First-principles data

With HSE06 on r²SCAN+rVV10 geometries, we obtain for polar orthorhombic (Pca21) ZrO2 with Ti on 18.8% of the cation sites (stress-free, one quasi-random Zr26Ti6O64 cell, uniform polarization reversal through the tetragonal structure) a computed band gap (at the transition state) of 4.61 eV.
With DFT (r2SCAN), we obtain for the Σ3 (11-1)/(-1-15)[1-10] asymmetric tilt grain boundary in fluorite NiSi2 a shortest Ni-Ni distance of 2.51 Å, a shortest Ni-Si distance of 2.23 Å and a shortest Si-Si distance of 2.36 Å.
Calculations on an O atom (bonded to 1 In, 1 Ga and 1 Zn at 1.81 to 2.16 Å) in a-InGaZnO4 model prepared by cooling at 3 K/ps (sample 3, generated by quenching, no defect introduced) with HSE06 on r²SCAN geometries (remark: such values missed their lab check; a learned potential made the glass) yield a quadrupole coupling C_Q of ¹⁷O of 5.66 MHz.
With r²SCAN + T-matrix and Boltzmann transport, we obtain for substitutional zinc on the beryllium site (Zn_Be) in wurtzite beryllium oxide (charge state -2, free-carrier scattering neglected, defect concentration 1 × 10²⁰ cm⁻³, directionally averaged) (remark: this method missed its lab check on dopants that give free carriers; the defect's scattering is probably a little low) a reduction of the lattice thermal conductivity at 300 K of 70 % and an added thermal resistivity at 300 K of 6.7 m K/kW.
Calculations on the reaction N-H* + HfCp(NMe2)3 → N-Hf(C5H5)(NMe2)2* + HNMe2 (HfCp(NMe2)3 = (cyclopentadienyl)tris(dimethylamido)hafnium) at a full inhibitor layer of 1,2,4-triazole (bound by triazole + NH2* → C2H2N3* + NH3; 3.4 per nm²), less one molecule per cell, on amorphous Si3N4 with 4.3×10¹⁴ cm⁻² NH2 and 4.3×10¹⁴ cm⁻² NH (1.16 nm² supercell, gas pressure 10 Pa) with transition-state theory on optB88-vdW//r²SCAN+rVV10 (remark: not checked against measurements; a lower path may exist; an unconfirmed saddle; its edge-sharing tetrahedra may be unusually reactive; one patch of a glass that a learned potential made; the slab has a lower form; with estimated vibrations) yield a log10 of the net rate per site in s⁻¹, ignoring competing reactions (150 °C) of -9.2, a log10 of the net rate per site in s⁻¹, ignoring competing reactions (250 °C) of -8.0 and a log10 of the net rate per site in s⁻¹, ignoring competing reactions (350 °C) of -7.6.
With r²SCAN+rVV10 with PBEsol's Born charges and ε∞, we obtain for perovskite CdTiO3 (stress-free, space group Pna21, pseudocubic axes a ≤ b ≤ c, single domain at 0 K and fixed strain) (remark: this method missed its lab check; seems to include a switch that may be irreversible; the cell is polar, so this may be a frozen ferroelectric's response) a permittivity between fields of ±1 MV/cm (along b) of 242, a polarization induced by 1 MV/cm (along b) of 21.38 μC/cm² and an energy density stored at 1 MV/cm (along b) of 7.31 J/cm³.
With r²SCAN+rVV10, we obtain for a Mo atom (bonded to 6 C) of intact adsorbed Mo(CO)6 on clean m-ZrO2(-111) (adsorption density 0.75 nm⁻²) a shortest bond length Mo-C of 1.97 Å, a longest bond length Mo-C of 2.22 Å and a height above the adsorbate-free surface's top heavy atom of 2.8 Å.
With transition-state theory on r²SCAN+rVV10, we obtain for the reaction [CH3O3S]* + Ru(tmm)(CO)3 → [CH3O3S]Ru(tmm)(CO)2* + CO (Ru(tmm)(CO)3 = tricarbonyl(trimethylenemethane)ruthenium) at a full inhibitor layer of methanesulfonic acid (bound by MeSO3H → CH3SO3* + ½ H2; 5.7 per nm²) on bare (0001) face of ruthenium (1.57 nm² supercell, gas pressure 10 Pa) (remark: not checked against measurements; an unconfirmed saddle; with estimated vibrations) a Arrhenius activation energy of the reaction from the adsorbed state (250 °C) of 1.52 eV, a log10 of the prefactor of the reaction from the adsorbed state in s⁻¹ (250 °C) of 12.5, a log10 of the rate constant of the reaction from the adsorbed state in s⁻¹ (250 °C) of -2.2 and a log10 of the reaction probability per collision (250 °C) of -16.9.
Calculations on Ti substituting for Ta in amorphous Ta50N32O18 (unweighted average over sites) with PBEsol on r²SCAN geometries (remark: not checked against measurements; a learned potential made the glass; sites were chosen for an easy hop of the host's atom) yield a binding energy to a neighbouring Ta vacancy (positive if they attract) of 0.01 eV, a barrier to hop into a neighbouring Ta vacancy of 1.13 eV and an activation energy of the vacancy hop relative to Ta's own (barrier difference less binding) of -0.35 eV.
Calculations on the band of the rock of CH3 bonded to Si (mixed with the antisymmetric Si-C stretch of CH3 bonded to Si; the 2nd highest in wavenumber of 3 such; 2 modes per cell) at the reacting site after the step Si-H* + SiMe3(NMe2) → Si-SiMe3* + HNMe2 on H-terminated Si0.5Ge0.5(100)-(2×1) (one H per dimer atom) (simulation cell of 1.2 nm²) with DFT (PBEsol) (remark: one random arrangement of the alloy; the product may have lower forms) yield a harmonic wavenumber (intensity-weighted mean) of 723 cm-1.
With r²SCAN ΔSCF, we obtain for a Zn atom (neighbours O at 1.92, 2.00, 2.10, 2.14 and 2.21 Å; nearest metal Ga at 2.97 Å) in amorphous multicomponent oxide with In, Ga and Zn cations in a mole ratio of 3:1:2 (sample 1, generated by quenching, no defect introduced) (remark: not checked against measurements; a learned potential made the glass) a core-level Zn 2p binding-energy shift (relative to its element's mean in the defect-free film) of -0.38 eV.
With transition-state theory on ωB97M-V//r²SCAN+rVV10, we obtain for the reaction O-H* + Hf(NO3)4 → O-Hf(NO3)3* + HNO3 at a full inhibitor layer of (dimethylamino)trimethylsilane (bound by SiMe3(NMe2) + H* → SiC3H9* + C2H7N; 2.8 per nm²), less one molecule per cell, on a-SiO2 (4.1 OH/nm²) (1.45 nm² supercell, gas pressure 10 Pa) (remark: not checked against measurements; one patch of a glass that a learned potential made; the slab has a lower form; with estimated vibrations) a log10 of the net rate per site in s⁻¹, ignoring competing reactions (150 °C) of 1.5, a log10 of the net rate per site in s⁻¹, ignoring competing reactions (250 °C) of 1.7 and a log10 of the net rate per site in s⁻¹, ignoring competing reactions (350 °C) of 1.7.
Calculations on the gas-phase dissociative electron attachment e⁻ + GaPhCl2 → GaPhCl + Cl⁻ with r²SCAN-D4//ωB97X-D3(BJ) (remark: not checked against measurements) yield a thermochemical threshold energy at 0 K of 0.80 eV.
With HSE06 on r²SCAN geometries, we obtain for an In atom (bonded to 5 O; 3.42 Å from the defect) at an O vacancy (charge +2; the missing O was bonded to 3 In and 1 Ga; nearest metals In at 2.3 Å, In at 2.3 Å, Ga at 2.5 Å, In at 2.6 Å and In at 3.4 Å) in amorphous multicomponent oxide with In, Ga and Zn cations in a mole ratio of 5:1:3 (remark: such values missed their lab check, which had only other elements; a learned potential made the glass) a quadrupole coupling C_Q of ¹¹⁵In of -397 MHz.
Calculations on the reaction CFBr2I(g) → CFBrI(g) + Br(g) with r²SCAN-D4//ωB97X-D3(BJ) (remark: not checked against measurements) yield a bond dissociation energy at 0 K of 2.34 eV.
With RPBE//rev-vdW-DF2, we obtain for the reaction CHC(C)O* → CCO* + CH* on Ir(211) (remark: not checked against measurements) a reaction energy (each species adsorbed separately) of 0.00 eV.
Calculations on an O atom (bonded to 4 Ga at 1.89 to 2.10 Å) in amorphous In-Ga oxide (In:Ga = 1:5) (defect-free, quenched sample 1) with LAK on r²SCAN geometries (remark: such values missed their lab check; a learned potential made the glass) yield a quadrupole coupling C_Q of ¹⁷O of -3.07 MHz.
With r²SCAN+rVV10, we obtain for a 5-atom Au cluster on bare TiC(100) (unreacted with the surface) (remark: this method missed its lab check) an energy of the heaped or upright form less the flat-lying form of -0.49 eV.
With PBEsol on rescaled r²SCAN geometries, we obtain for a free-standing [110] nanowire (d = 0.63 nm) of cubic rhodium metal (Rh) (Fm-3m) (6 atoms/cell) (remark: not checked against measurements) an excess energy over the bulk crystal (0 K) of 1.561 eV/atom and an excess energy per nominal surface area (0 K) of 2.88 J/m².
Calculations on the aqueous oxidation of the Ge-Ge bond of GeH(OH)2-GeH3 (a cluster model of germanium) by HO2⁻ (3 further explicit waters, etchant at 1 mol/L, multistep oxidation) with ωB97M-V/C-PCM//B3LYP-D4 (remark: this method missed its lab check) yield a Gibbs energy of the reactant complex relative to the separated reactants (25 °C) of 6.2 kJ/mol, a Gibbs energy of the first transition state relative to the separated reactants (Ge-O forms, 25 °C) of 20.2 kJ/mol, a Gibbs energy of the intermediate relative to the separated reactants (adduct, 25 °C) of 2.6 kJ/mol and a Gibbs energy of the product complex relative to the separated reactants (25 °C) of -374.9 kJ/mol.
Calculations on the reaction Ru(EtCp)2(g) + 1/2 [AlCl3]2(g) + 13/2 H2(g) → RuAl(s) + 7 C2H4(g) + 3 HCl(g) with ωB97M-V with measured sublimation enthalpies and rev-vdW-DF2's formation energy of the solid (remark: this method missed its lab check) yield a reaction enthalpy at 298 K of 4.96 eV.
With r²SCAN+rVV10//rev-vdW-DF2, we obtain for Al/Co-terminated CoAl(110) with adsorbed AlI (remark: the same calculation in rev-vdW-DF2 missed its lab check on binding energies; the slab's lower magnetic state isn't used) a harmonic free energy of adsorption at 10 Pa (200 °C) of -2.36 eV, a harmonic free energy of adsorption at 10 Pa (300 °C) of -2.11 eV and a harmonic free energy of adsorption at 10 Pa (400 °C) of -1.87 eV.
With scalar-relativistic r²SCAN, we obtain for an isolated system of one neutral germanium atom and one neutral lead atom (lowest electronic state found, positive when Pb carries the partial positive charge) a dipole moment (2.4 Å apart) of 1.09 D.
Calculations on the fluorine–arsenic complex (F_N–As_N) in hexagonal gallium nitride (charge 0, atom: Ga with 2 N at 1.98 to 1.99 Å, 1 As at 2.33 Å, 1 Ga at 2.48 Å and 1 F at 2.57 Å, 2.3 Å from the defect) with PBEsol ΔSCF on r²SCAN geometries (remark: such values missed their lab check, which had only other elements) yield a core-level Ga 2p binding-energy shift (relative to the perfect crystal) of -0.60 eV.
Calculations on substitutional osmium on the silicon site (Os_Si) in 4H-silicon carbide (P6_3mc) (lowest-energy configuration for each charge state) with hybrid DFT (HSE06) (remark: not checked against measurements) yield a relaxation volume (charge 0) of 6.1 Å³, a slope of the formation energy with tensile biaxial strain in the (001) plane (charge 0) of -154 meV/% and a slope of the formation energy with tensile strain under uniaxial stress along [100] (charge 0) of -61 meV/%.
With TASK, we obtain for a Si dangling bond (backed by three N) with added O near the interface of SiO2 on Si3N4 (at a depth of 2.0 Å in amorphous Si3N4 from interface 1) (remark: one site in one model; shallow levels aren't counted; a lower structure may be missing; the defect moves or rebonds away from this site) a stable charge with the Fermi level at the VBM of amorphous Si3N4 of 0.00 e and a stable charge with the Fermi level at the CBM of amorphous Si3N4 of -1 e.
Calculations on trigonal Ni-Ga compound Ni2Ga3 (P-3m1) with r²SCAN + Boltzmann transport with electron-phonon scattering (remark: this method missed its lab check on Hall coefficients for a constant mean free path) yield an ordinary weak-field Hall coefficient at 295 K (negative if electron-like) (field along a) of 2.04 ×10⁻¹⁰ m³/C, an ordinary weak-field Hall coefficient at 295 K (negative if electron-like) (field along c) of 3.66 ×10⁻¹⁰ m³/C, an ordinary weak-field Hall coefficient at 295 K (negative if electron-like) (averaged over directions) of 2.58 ×10⁻¹⁰ m³/C and a phonon-limited Hall mobility at 295 K (from the means over directions) of 38 cm²/(V s).
With DD-RSH-CAM, we obtain for substitutional rhenium on the hafnium site (Re_Hf) in orthorhombic hafnia (HfO2) (Pca2_1) a distance from the Re atom to its nearest neighbour, O (charge 0) of 1.98 Å, a displacement of the Re atom from the lattice site (charge 0) of 0.27 Å, a distance from the Re atom to its nearest neighbour, O (charge -1) of 2.01 Å, a displacement of the Re atom from the lattice site (charge -1) of 0.40 Å, a distance from the Re atom to its nearest neighbour, O (charge -2) of 2.08 Å and a displacement of the Re atom from the lattice site (charge -2) of 0.52 Å.
Calculations on GaN with 16.7% cation-site La doping in the layered-hexagonal (h-BN-type) phase, layers held planar (in-plane lattice fixed to that of wurtzite (0001) at +1% biaxial strain, one Ga40La8N48 special quasirandom structure) with r²SCAN+rVV10 yield an effective coordination number of Ga of 3.3, a mean bond length of Ga of 1.907 Å, an effective coordination number of La of 4.1, a mean bond length of La of 2.354 Å, an effective coordination number of N of 2.9 and a mean bond length of N of 1.910 Å.
Calculations on Ge on Si's site at the stacking fault on (0001) in TaSi2 (P6222) (with a shift of 1/6[2-1-10]) with DFT (r2SCAN) (remark: not checked against measurements) yield a segregation energy (on the site nearest the fault plane, negative if bound) of -0.044 eV, a segregation energy (on the lowest site near the fault, negative if bound) of -0.071 eV and a change in the fault energy per 1% of sites (estimated for a dilute random solution) of 0.3 mJ/m².
Calculations on RuOF4 + HCl → Ru(OH)ClF4 (addition, gas phase) with r²SCAN-D4//ωB97X-D3(BJ) (remark: not checked against measurements; a structure keeps a stray imaginary mode; spin-contaminated) yield an activation enthalpy at 298 K (from separated reactants, singlet path) of 95.2 kJ/mol.
Calculations on a lone Al atom on free-standing trigonal-prismatic (1H) monolayer MoS2 with two O replacing the stacked S pair of one column with r²SCAN+rVV10 (remark: not checked against measurements) yield a barrier to pass through the sheet from where it lands of 3.61 eV.